First-principles data

| crystal | system | theory | remark | Bader charge on the reacting Pt atom in the transition state [e] | Bader charge on the reacting F atom in the transition state [e] |
|---|---|---|---|---|---|
| F-covered Pt(111) (3.7 F atoms per nm² on the terrace) | etch step *PtF + *F → PtF2(g) (the Pt is an adatom, and takes F from the terrace), 1.07 nm² cell | r2SCAN+rVV10 | its electronic state is in doubt | 0.84 | -0.55 |